Calculated properties

AlAu3Pd4 (C2/m), (112) surface | RPBE (remark: on (112), next to Pd, at a higher saddle than the lowest, with the bond at 1.34 Å) | ETS for O2 dissociation in RPBE: -0.12 eV
In3Pt2 (P-3m1), (01-11) surface | RPBE (remark: on (01−11), next to In and Pt, at a higher saddle than the lowest, with the bond at 1.80 Å) | ETS for O2 dissociation in RPBE: 0.15 eV
GaZnAg6 (P4/mmm), (112) surface | RPBE (remark: on (112), next to Ag and Ga, at a higher saddle than the lowest, with the bond at 1.77 Å) | ETS for O2 dissociation in RPBE: -0.249 eV